Computed values

When Cr2AlC (P63/mmc) is measured, a = 2.86, c = 12.82 Å (H phase). Calculations on chromium aluminum carbide MAX phase with BEEF-vdW yield an a-axis lattice constant of 2.850 Å and a c of 12.752 Å.

With vdW-DF3-opt2, we obtain for ThSi2-type barium digermanide [I41/amd, #141] a formation energy per atom of -0.6 eV/atom.